Simulation summary

| Compound | Symmetry | Case | expt. | Functional | Remark | Result |
|---|---|---|---|---|---|---|
| CuGaSe₂ (dopant: Zn, doping density: 10^16.2/cm³, growth: 580 °C at anion share 1 and Cu share 1) | - | - | - | HSE (33% exact exchange) | - | acceptor binding energy 0.0408 eV |
| WS₂–WSe₂ alloy (8% WSe₂) doped with Nb to 10^20.7 cm⁻³ and grown at 650 °C at anion share 0.75 | - | - | - | r²SCAN | - | log10 hole carrier concentration (cm-3) 20.70; acceptor binding energy 0.108 eV; chemical potential excess over saturation 0.0961 eV |
| (111) L21 Au₂HfIn surface | - | - | - | DFT-PBE | - | surface energy γ 0.84 J/m² |
| CeFeGe₃ | I4mm | - | - | DFT-r2SCAN | - | calculated density 7.40 g/cm3; formation energy with respect to competing phases 18 meV/atom; crystal binding energy relative to isolated atoms 4.48 eV atom⁻¹; N(EF) 0.50 per eV per atom |
| Er₂Pt | Fm-3m | - | - | DFT-r2SCAN | - | formation enthalpy -1.01 eV atom⁻¹ |
| Pb impurity in Ag at 360 °C and +0.6 GPa | - | - | - | LDA | positive pressure is hydrostatic tension | vacancy–solute binding energy 0.426 eV; effective attempt frequency 1.74 THz; log₁₀ solute diffusivity (cm²/s) -13.99 |
| NbO(PO₄) | P4/n | - | - | DFT-r2SCAN | - | calculated density 4.00 g/cm3; formation energy with respect to competing phases -37 meV/atom; crystal binding energy relative to isolated atoms 6.12 eV atom⁻¹ |
| ThRh3Si2 | P6/mmm | (11-21) surface | - | r²SCAN+rVV10 | - | surface energy γ 1.88 J/m² |
| zircon-type ScVO4 | I41/amd | - | - | DFT-r2SCAN | - | self-trapping energy EST for electrons 0.17 eV; separation between the self-trapped electron level and the bottom of the conduction band 1.05 eV |
| (001) LiBaPtGe surface | P2₁/m | - | - | DFT-PBE | - | surface energy γ 0.41 J/m² |
| CaMg₂Al₆O₁₂ | P-6 | - | - | r²SCAN+U, scaled to measurement | - | Mn²⁺ luminescence energy from r2SCAN+U 1.60 eV |
| PbErBiO₄ | P4₂/m | - | - | DFT-r2SCAN | - | V/N 19.2 A^3/atom |
| CsNaPd4Ge4 | Pmc21 | (100) surface, another cut | - | DFT-r2SCAN | - | surface energy γ 0.48 J/m² |
| (110) CsCl-type NiIn surface | - | spin polarization neglected | - | r²SCAN+rVV10 | - | surface energy γ 1.27 J/m² |
| TlSn₂F₅ | P2₁/m | - | - | DFT-r2SCAN | - | highest hole effective mass in any crystal direction 6.26 m0; splitting between the top two valence bands at the VBM 0.78 eV; closest approach in energy of the next band to the lowest conduction band in the vicinity of the CBM 0.00 eV; minimum VB1–VB2 splitting over states near the VBM 0.50 eV; energy separation between the CBM and the opposite-spin conduction band edge 0.00 eV; energy separation between the VBM and the opposite-spin valence band edge 0.00 eV |
| CsPt₂Sb₂ | I4/mmm | - | - | r²SCAN+rVV10 | - | magnetic moment per atom 0.00 Bohr magnetons per atom |
| YbNiAl | P-62m | Hᵢ center | - | DFT-r2SCAN | - | binding energy of an extra hydrogen atom to the host lattice 0.54 eV; excess volume of the cell with one added H atom over the pristine cell 2.5 Å^3; M_tot(host cell + one H atom) − M_tot(host cell) 0.00 Bohr magnetons |
| Na₃TaBr₂F₆ | P-1 | - | - | r²SCAN+rVV10 | - | V/N 19.6 A^3/atom |
| Ba2Sr2Pd11Cd2 | R-3m | (0001) surface | - | DFT-r2SCAN | - | workfunction 1.63 eV |
| Pt₃Ga₂Si₄ | P-3m1 | - | - | DFT-r2SCAN | - | formation enthalpy -0.54 eV atom⁻¹ |
| BiCd₂O₂(PO₄) | Pna2₁ | - | - | DFT-r2SCAN | - | V/N 14.0 A^3/atom |
| Os3Pd/Os(0001), 150 °C, 100 Pa | - | - | - | PBE | - | min. ΔEex with the 2nd layer 1.20 eV; energy barrier for the OH + H reaction 0.96 eV; log₁₀ of the cleaning time t_clean in s 6.64 |
| CaNi2Al4Si3 | P-3m1 | - | - | DFT-r2SCAN | - | magnetic moment per atom 0.00 Bohr magnetons per atom |
| CdI2-type MgI2 | P-3m1 | - | formation enthalpy -1.2677 eV/atom (single crystal, 298.15 K, solution calorimetry) | r²SCAN+rVV10 | - | formation enthalpy -1.22 eV atom⁻¹ |
| (10-3) Ra₂Pd₃Tl surface | Cm | - | - | DFT-r2SCAN | - | surface energy γ 0.57 J/m² |
| Mg2PtZn | Fm-3m | - | - | DFT-r2SCAN | - | calculated density 7.98 g/cm3; formation energy with respect to competing phases 68 meV/atom; crystal binding energy relative to isolated atoms 3.19 eV atom⁻¹; N(EF) 0.27 per eV per atom |
| CeNiSi | P6₃/mmc | - | - | DFT-r2SCAN | - | magnetic moment per atom 0.00 Bohr magnetons per atom |
| anion-first Al₃GaP₄-on-GaP heterojunction at a strain of +1.4% | - | - | - | LDA | positive if it keeps its carrier in the second material | ΔEv 0.427 eV; CBO -0.251 eV |
| AlN: AlN with 1 C and 3 O added, and 1 Al and 2 N removed, in charge state −1, structure bc9794 | - | - | - | PBEsol | - | energy relative to the initial configuration -6.85 eV |
| CsGdO₂ | P6₃/mmc | - | - | DFT-r2SCAN | - | calculated density 7.01 g/cm3; formation energy with respect to competing phases -50 meV/atom; crystal binding energy relative to isolated atoms 5.41 eV atom⁻¹ |
| Y₃ThP₄ | Cmmm | - | - | DFT-r2SCAN | - | calculated bandgap energy 0.00 eV |
| (01-12) LiAuF₆ surface | R-3 | - | - | HSE06, with the vacuum from r²SCAN+rVV10 | - | HSE06 depth of the valence band maximum below the vacuum level 11.25 eV; EA (HSE06) 6.98 eV |